| Compound | Case | Functional | Remark | Result |
|---|---|---|---|---|
| the reaction CH3CNCH3* + O* → CH3NCCH2* + OH* on Ru(10-11) | - | rev-vdW-DF2 | not checked against measurements | reaction energy with each species adsorbed separately 0.30 eV |
| bare Mo(110) | reaction MoCl5 → MoCl4* + Cl* at a full inhibitor layer of 2,2,6,6-tetramethyl-3,5-heptanedione (enol) (bound by Hthd → C11H19O2* + ½ H2; 1.3 per nm²), less one molecule per cell,, 1.54 nm² cell | r2SCAN+rVV10 | not checked against measurements | reaction energy from the separated reactants to the adsorbed products -7.71 eV |